First-principles data

compound	space group	method	electron-phonon coupling constant λ	electrons' mean free path at 300 K [nm]	expt.
sodium	Im3̄m	DFT-r2SCAN	0.176	46.06	electron–phonon coupling constant 0.16 (recommended thermodynamic lambda)